Calculated properties

low-density amorphous structure of InGaZnO$_4$ at 4.75 grams per cubic centimetre, O atom (neighbours Ga at 1.99 Å (which has 5 O), In at 2.01 Å (4 O), Zn at 2.02 Å (4 O); 2.78 Å from the defect) at interstitial H (charge -1; as H on metal; nearest metals Zn at 1.6 Å, In at 2.5 Å, Zn at 2.7 Å, Zn at 3.0 Å and In at 3.1 Å)
functional: LAK ΔSCF on r²SCAN geometries
remark: not checked against measurements; a learned potential made the glass; usually not the lowest form at this charge; includes a lasting rearrangement of the glass; without the cell's charged background, about 0.2 eV higher per unit of positive charge
O 1s core-level shift (CLS) from the mean O binding energy in the pristine film: -1.06 eV